Within DFT (r2SCAN), Ag in dilute solid solution in Nb₁₅AgB₁₆ (space group Cmm2, no. 35) is found to have a dissolution energy of the dopant of 3.32 eV, an enthalpy of solution of the dopant at saturation of 3.32 eV, an impurity relaxation volume Ω_rel of 0.8 Å³ and a vacancy–solute binding energy Eb of 0.88 eV.
Within DFT (r2SCAN), a dilute Ti solute in Zr15TiSi16 (space group Cm) is found to have a dissolution energy of the dopant of -1.30 eV, an enthalpy of solution of the dopant at saturation of 0.28 eV, an impurity relaxation volume Ω_rel of -5.1 Å³ and a vacancy–solute binding energy Eb of 0.05 eV.